Simulation summary

Sc5AuAl4 in P4/mmm, (110) surface, 9.5 Å film / HSE06 / density of states within about 0.2 eV of the Fermi level 0.483 states/eV per atom
ordered Ga₀.₄Al₀.₆P in R3m, (112̄0) surface, 7.7 Å film / r2SCAN / electron affinity 4.21 eV